GGA-PBEsol run on orthorhombic ZrTiSi4 (space group F222), (010) in-plane biaxial strain of -1.6% finished: calculated E_gap = 0.00 eV
B3LYP run on rhombohedral InSe (space group R3m), (0001) in-plane biaxial strain of +0.75% finished: calculated E_gap = 1.10 eV [experimental value: unstrained InSe (γ, R3m): band gap 1.25 eV (single crystal, 298 K, PL peak energy, exfoliated multilayer flake about 20 nm thick, photoluminescence)]
HSE06@PBE run on CdZnSn2O6 (space group R3), R3 order with 46% unlike pairs finished: calculated E_gap = 2.92 eV
GGA-PBEsol run on orthorhombic LaVO3 (space group Pnma), (001) in-plane biaxial strain of -1% finished: calculated E_gap = 0.00 eV [experimental value: unstrained LaVO3 (Pnma): optical gap 1.0 eV (indirect absorption edge, approximate)]